Calculated properties

DFT (r2SCAN) predicts that ordered Ge1.5Si1.5N4 (Imm2, no. 44) has a calculated largest gap near E_F of 2.557 eV and a calculated electronic gap between occupied and empty levels of 2.557 eV.
DFT (PBE) gives a neutral Si vacancy (next to 4 Si) in Si7Ge (P-43m) (32-atom cell, Ge-rich) (remark: doubtful: it includes the strain energy of another functional's geometry) a ΔE_f of 3.40 eV.
DFT (PBE) predicts that substitutional Se on the C site in Hf4C3N (Pm-3m, no. 221) (1 of 12 replaced) (remark: doubtful: it includes the strain energy of another functional's geometry) has a ΔE_sub of 2.17 eV.
DFT (PBEsol) predicts that ZrN (P63/mmc) has a mean density of states in a window of roughly ±0.2 eV centred on E_F of 0.273 states/eV per atom.